Simulation summary

Cr3WO12 (Pm, #6) by rev-vdW-DF2 → ⟨d⟩ from the Cr site to its 5 NNs 1.812 Å